DFT results

SnSiC2 (P-4m2), neutral Si vacancy, 32-atom cell, from the pure elements by DFT-LDA (remark: doubtful: it includes the strain energy of another functional's geometry) → ΔEf 8.20 eV